DFT results

r²SCAN gives an additional Cs atom in organosilicate glass (SiCOH) with a 25% fraction of CH2 bridging groups (charge state +1, averaged over the lowest-energy site in each cell) (remark: this method missed its lab check; the glass is a bond-switching model) a distance between Cs and the closest atom of 3.00 Å.